Computed values

When manganese silicon telluride (Mn₃Si₂Te₆) (No. 163) is calculated with r2SCAN+rVV10, the mean Mn Bader volume is 14.1 Å3, the mean Si Bader volume is 16.2 Å3 and the mean Te Bader volume is 37.7 Å3. When Ca₆Cu₂Zn (No. 71) is calculated with r²SCAN, the ΔEf is -0.07 eV atom⁻¹. When Hf4RuIr3 (I4/mmm) is calculated with r²SCAN, the reflectivity (450 nm) is 43 %, the reflectivity (550 nm) is 46 %, the reflectivity (633 nm) is 51 % and the reflectivity (650 nm) is 52 %. We ran r2SCAN+rVV10 on Sr₄Pb₃SnTe₈ (No. 166) and found that its formation energy relative to the convex hull is 36 meV/atom, its energy of cohesion is 3.74 eV atom⁻¹, its crystal density is 6.16 g/cm^3 and its E_form (SOC) is -1.158 eV atom⁻¹.